DFT results

Cl substituting for Mo at the tetragonal MoSi$_{2}$(110)/N-terminated WC-type TaN(0001) coincidence interface, area per solute 0.71 nm², supercell with 4:9 surface cells, rotation angle 0.1°, in-plane strains in TaN of 2.8% and 2.5% | DFT (r2SCAN) (remark: not checked against measurements; an idealized interface, with no sites tried inside the TaN; may depend strongly on the coverage; the fracture surfaces are metastable; the host has moments that may be an artifact) | surface segregation energy from a substitutional site in bulk MoSi$_{2}$ to the TaN fracture surface (negative if favorable) -10.79 eV